Calculated properties

RPBE + Boltzmann transport with electron-phonon scattering gives tetragonal ZrH2 (remark: the same calculation in r2SCAN missed its lab check) an a-axis phonon-limited resistivity at 295 K of 15.9 μΩ-cm, a ρph along the c axis at 295 K of 15.1 μΩ-cm, a resistivity due to phonon scattering at T = 295 K (1/σ_avg, with σ averaged over directions) of 15.6 μΩ-cm and a phonon-limited electron mean free path at 295 K, calculated as ρλ divided by the phonon-limited resistivity of 12.5 nm.